Simulation summary

PET-MAD-S 1.6 (machine-learned potential) predicts that CsRbRe2N4F4 (C2, #5) (remark: doubtful: the cell and its end members may not have kept one structure) has a mixing enthalpy with respect to C2/c CsReN2F2 and C2/c RbReN2F2 of 3.074 meV per atom.